ωB97X-D3(BJ) gives the TS of the protolysis SiF₄(g) + HI(g) → SiF₃I(g) + HF(g) (singlet pathway) a H-F distance (forming bond) of 1.11 Å and a H-F Mayer bond order (forming bond) of 0.50.